First-principles data

a tetragonal Ba$_2$CaWO$_6$(101)/hexagonal MoSe$_2$(0001) heterostructure was studied in r2SCAN+rVV10 with HSE06 band edges, where its barrier height for holes going from Ba$_2$CaWO$_6$ to MoSe$_2$ equals 0.489 eV and its barrier height for electrons going from MoSe$_2$ to Ba$_2$CaWO$_6$ equals 3.33 eV. Within r2SCAN+rVV10, Im-3m Li(110) on Im-3m Fe(110), fit 2 is found to have a work per unit area to separate the interface into two free surfaces of 2.23 J m-2, a shortest film–substrate distance of 2.53 angstrom and a work function of Li minus that of Fe of -1.79 eV. Within r2SCAN+rVV10 with HSE06 band edges, an orthorhombic Zn$_2$SnO$_4$(101) [spinel (111)]/hexagonal MoTe$_2$(0001) heterostructure is found to have a barrier height for holes going from Zn$_2$SnO$_4$ to MoTe$_2$ of -0.444 eV and a barrier height for electrons going from MoTe$_2$ to Zn$_2$SnO$_4$ of 1.16 eV. Within r2SCAN+rVV10, P63/mmc V2GaC(0001) on C2/m Ni3Sn4(100) is found to have a work per unit area to separate the interface into two free surfaces of 3.39 J m-2, a shortest film–substrate distance of 2.34 angstrom and a work function of V$_2$GaC minus that of Ni$_3$Sn$_4$ of 0.328 eV. Within r2SCAN+rVV10, Im-3m Li(110) on P-4m2 AlInP2(100) [zincblende (110)] is found to have a shortest film–substrate distance of 2.34 angstrom and a potential step due to the interface dipole of -0.904 eV. Within r2SCAN+rVV10, cubic ScSe(100) on a cubic ScS(100) substrate is found to have a work per unit area to separate the interface into two free surfaces of 0.602 J m-2, a shortest film–substrate distance of 2.82 angstrom and a work function of ScSe minus that of ScS of 0.186 eV. cubic Ag(111) on a rhombohedral B$_6$P(0001) substrate was studied in r2SCAN+rVV10, where its shortest film–substrate distance equals 2.19 angstrom and its potential step due to the interface dipole equals -0.726 eV. a tetragonal CdZnTe$_2$(112) [zincblende (110)]/trigonal CaO$_2$H$_2$(0001) heterostructure was studied in r2SCAN+rVV10 with HSE06 band edges, where its barrier height for holes going from CdZnTe$_2$ to CaO$_2$H$_2$ equals 0.702 eV and its barrier height for electrons going from CaO$_2$H$_2$ to CdZnTe$_2$ equals -3.91 eV. Ru in Cu at 900 K was studied in r2SCAN, where its free energy of grain boundary segregation equals -0.182 eV, its segregation energy at the most favourable site equals -0.251 eV and its solute misfit volume equals 3.06 Å3. SnS$_2$ monolayer contacted by VSe$_2$ was studied in r2SCAN+rVV10, where its work of adhesion W$_{adh}$ for rigid separation equals 0.243 J m-2, its out-of-plane spacing between the 2D layer and the electrode equals 3.41 angstrom, its contact work function equals 5.23 eV and its vacuum level (VL) shift due to the added sheet equals 0.0588 eV. Within r2SCAN+rVV10, tetragonal Sn(100) on a cubic SrMg(110) substrate is found to have a work per unit area to separate the interface into two free surfaces of 1.45 J m-2, a shortest film–substrate distance of 2.98 angstrom and a work function of Sn minus that of SrMg of 1.13 eV. Within r2SCAN+rVV10, tetragonal In(110) on a rhombohedral LiPb(10-11) substrate, coincidence cell 2 is found to have a work per unit area to separate the interface into two free surfaces of 0.917 J m-2, a shortest film–substrate distance of 3.07 angstrom and a work function of In minus that of LiPb of -0.0679 eV. Fd-3m SrPd2(110) on Fm-3m Rb2Se(110), fit 2 was studied in r2SCAN+rVV10 (remark: this method failed a lab check: work of separation), where its work per unit area to separate the interface into two free surfaces equals 1.02 J m-2. Within r2SCAN+rVV10 with HSE06 band edges, a cubic NbRuSb(110)/cubic GeTe(110) heterostructure, coincidence cell 4 is found to have a barrier height for holes going from NbRuSb to GeTe of -0.521 eV and a barrier height for electrons going from GeTe to NbRuSb of 0.191 eV. rhombohedral HgIn(10-14) on a rhombohedral RbTbSe$_2$(11-20) substrate, coincidence cell 2 was studied in r2SCAN+rVV10, where its shortest film–substrate distance equals 2.78 angstrom and its potential step due to the interface dipole equals 1.11 eV. a cubic MgRh$_2$O$_4$(100)/orthorhombic RuAs$_2$(101) heterostructure was studied in r2SCAN+rVV10 with HSE06 band edges, where its barrier height for holes going from MgRh$_2$O$_4$ to RuAs$_2$ equals -0.591 eV and its barrier height for electrons going from RuAs$_2$ to MgRh$_2$O$_4$ equals 1.53 eV.